Computed values

When the reaction Hf(NMe2)4 → C8H23HfN4* + H* (by C-H scission; Hf(NMe2)4 = tetrakis(dimethylamido)hafnium) at a full inhibitor layer of acetic acid (bound by AcOH → C2H3O2* + ½ H2; 7.4 per nm²) on bare W(110) (1.48 nm² cell) is calculated with r2SCAN+rVV10 (remark: not checked against measurements; the inhibitors move aside, over an unknown barrier), the apparent activation energy relative to the separated reactants is 2.03 eV, the Ea from the adsorbed state is 2.64 eV, the transition-state energy difference between the inhibited and uninhibited surfaces (inhibited − uninhibited, each at its best site) is 5.65 eV and the ΔE, separated reactants → adsorbed products is 0.89 eV.

When the etch step (*O)3ZrF + HCl(g) → (*O)2ZrClF···*OH (HCl adding across the Zr-O back bond; Zr in place of the reacting Si atom) on α-cristobalite SiO2(101) with 4.9 single silanols per nm² (1.63 nm² cell) is calculated with r2SCAN+rVV10 (remark: this method missed its lab check on barriers), the ETS (relative to separated reactants) is -0.28 eV and the reverse barrier height is 0.47 eV.

When the reaction [C2H3O2]* + Mo(NtBu)2(NMe2)2 → NMe2* + [C2H3O2]Mo(NtBu)2(NMe2) (Mo(NtBu)2(NMe2)2 = bis(tert-butylimido)bis(dimethylamido)molybdenum) at a full inhibitor layer of acetic acid (bound by AcOH + NH2* → C2H3O2* + NH3; 4.3 per nm²) on a-Si3N4 with an areal density of 4.3 per nm² for NH2 and 4.3 per nm² for NH (1.16 nm² periodic slab model) is calculated with rev-vdW-DF2//r2SCAN+rVV10 (remark: not checked against measurements; an unconfirmed saddle; its edge-sharing tetrahedra may be unusually reactive; one patch of a glass that a learned potential made; other bonds change too; the slab has a lower form), the apparent activation energy relative to the separated reactants is 1.55 eV.

We ran rev-vdW-DF2//r2SCAN+rVV10 on the reaction [C5H6O2]H* + RuCp2 → [C5H6O2]Ru(C5H5)* + CpH (RuCp2 = bis(cyclopentadienyl)ruthenium) at a full inhibitor layer of acetylacetone (enol) (bound by Hacac → C5H7O2* + ½ H2; 2.5 per nm²) on clean (0001) surface of ruthenium (1.57 nm² periodic slab model) (remark: not checked against measurements) and found that its apparent activation energy relative to the separated reactants is 1.90 eV, its Ea from the adsorbed state is 2.61 eV, its ΔE, separated reactants → adsorbed products is 0.98 eV and its ΔEr for non-interacting reactants going to non-interacting products is 2.34 eV.

We ran rev-vdW-DF2//r2SCAN+rVV10 on the reaction O-[C4H12NSi]* + HfCp2Me2 → O-Hf(C5H5)2Me* + [C4H12NSi]Me (HfCp2Me2 = bis(cyclopentadienyl)dimethylhafnium) at a full inhibitor layer of bis(dimethylamino)dimethylsilane (bound by SiMe2(NMe2)2 + H* → SiC4H12N* + C2H7N; 1.7 per nm²), less one molecule per cell, on amorphous HfO2 with 6.7 OH per nm² (1.19 nm² cell) (remark: not checked against measurements; an unconfirmed saddle; one patch of a glass that a learned potential made; other bonds change too) and found that its apparent activation energy relative to the separated reactants is 1.69 eV and its Ea from the adsorbed state is 2.69 eV.

We ran ωB97M-V//r2SCAN+rVV10 on the reaction [C2H3O2]* + Ru(EtCp)2 → EtCp* + [C2H3O2]Ru(EtCp)* (Ru(EtCp)2 = bis(ethylcyclopentadienyl)ruthenium) at a full inhibitor layer of acetic acid (bound by AcOH + OH* → C2H3O2* + H2O; 5.4 per nm²), less one molecule per cell, on a-Al2O3 with an OH site density of 7.2 sites/nm² (1.11 nm² periodic slab model) (remark: not checked against measurements; from a constrained structure, not a true saddle; one patch of a glass that a learned potential made; the reference layer relaxed to a lower form; the slab has a lower form) and found that its apparent activation energy relative to the separated reactants is 3.51 eV and its Ea from the adsorbed state is 4.48 eV.